Simulation summary

Within DFT (PBEsol), ZnHgCdMgS4 [Pm] (remark: doubtful) is found to have an ε∞ (isotropic average) of 6.348 and a static refractive index n(0) averaged over directions of 2.520.

Within DFT (PBEsol), MoZnS4 [P2/c] is found to have an enthalpy of formation of -0.39 eV atom⁻¹.

ZrS2 [R-3m] (+0.5% biaxial strain in the (0001) plane) was studied in GW (G₀W₀@r²SCAN), where its calculated direct gap Eg,dir equals 2.534 eV.

MnCa2O3 [Immm] was studied in DFT-LDA (remark: doubtful: it includes the strain energy of another functional's geometry), where its enthalpy of formation equals -2.87 eV atom⁻¹.

Within DFT (PBEsol), NaHg2AlS4 [I-42m] (remark: doubtful) is found to have a static dielectric constant of 13.4.

ordered Pt5In0.5Ga0.5 [C2/m] was studied in DFT (PBEsol), where its cell volume per atom equals 15.2 Å^3/atom.

Within DFT (r2SCAN), PdK2Se2 [Immm] is found to have a lowest Γ-point phonon frequency excluding acoustic modes (imaginary reported as negative) of 66.97 1/cm, an ε∞ (isotropic average) of 5.876 and a static refractive index n(0) averaged over directions of 2.424.

Within DD-r²SCANH, CaSrNBr [R-3m] (on the lattice of SrCaNI) is found to have a calculated direct gap Eg,dir of 3.743 eV.

Ga2RuV5 [P-4m2] was studied in HSEsol, where its calculated band-gap energy equals 0.00 eV.

MnGaGe [P4/nmm] (+2.25% shear strain between [110] and [001]) was studied in DFT (PBEsol), where its net spin moment equals 0.57 μB per atom. Measurements on unstrained MnGaGe (Cu2Sb type, P4/nmm) find a saturation moment per atom of 0.553 μB.

ZnAgLi2Ba [I4mm] was studied in DFT-LDA, where its cell volume per atom equals 22.4 Å^3/atom.

Within DFT (r2SCAN), ordered Ge0.5Si0.5O2 [Cmmm] (-0.8% biaxial strain in the (010) plane) is found to have an E_strain of 3.204 meV atom⁻¹ and an average in-plane normal stress (+ tensile, − compressive) of -6.886 GPa.

Within r²SCAN+D3(BJ), AlIn5Sb6 [R3] is found to have a calculated band-gap energy of 0.35 eV.

PtIrSr2CN [F222] was studied in DFT (r2SCAN), where its ρ equals 8.463 g/cc, its mean nearest-neighbor separation equals 2.158 angstrom, its length of lattice vector a equals 7.628 angstrom, its b equals 7.633 angstrom, its lattice parameter c equals 15.87 angstrom and its mean interatomic distance between nitrogen and its 2 nearest neighbouring atoms equals 1.948 angstrom.

Within GLLB-SC, SnSi5C6 [Pmm2] is found to have an orientationally averaged effective hole mass (harmonic average) of 0.681 mₑ.

Within DFT (PBEsol), ordered W0.5Mo0.5Rh [P4/mmm] is found to have a Debye temperature derived from elastic moduli of 471.1 K.